Mg₂ZnSe₂S (Cmc2₁) (600 K) was studied in r²SCAN, where its lattice thermal conductivity (kL) equals 4.7 W/mK, its lattice thermal conductivity κl in the absence of isotopic disorder equals 4.8 W/mK, its lattice contribution to the thermal conductivity with 100 nm grains equals 2.9 W/mK, its thermal diffusivity α (lattice only) equals 2.8 mm²/s, its heat capacity at constant volume (Cv) equals 1.70 MJ/(m³ K) and its anharmonic phonon linewidth as a percentage of phonon frequency (weighted by heat capacity) equals 2.8.
CoSi(BO₃)₂ (R3̄) (600 K) was studied in r2SCAN+U, where its κ_lat (a axis) equals 11 W/mK, its lattice thermal conductivity along [010] equals 11 W/mK and its phonon thermal conductivity parallel to c equals 7.3 W/mK.